Q: What does transition-state theory on r2SCAN+rVV10 give for the reaction C3H9Si* → CH3* + C2H6Si* at a full inhibitor layer of (dimethylamino)trimethylsilane (bound by SiMe3(NMe2) → SiC3H9* + C2H6N*; 1.3 per nm²) on bare TiSi2(001) in the C54 phase (A = 1.57 nm² per cell) (remark: this method missed its lab check on layers' densities and losses; faster ways of decomposing weren't searched; the product can fall back, so it assumes a further step that takes 1 s; the products may lie far above their lowest places; the slab has a lower form; with estimated vibrations)?
A: The lg(r_net / s⁻¹) per site, competing pathways excluded, T = 150 °C is -6.8, the lg(r_net / s⁻¹) per site, competing pathways excluded, T = 250 °C is -5.5, the lg(r_net / s⁻¹) per site, competing pathways excluded, T = 350 °C is -4.6 and the lg(r_net / s⁻¹) per site, competing pathways excluded, T = 450 °C is -4.0.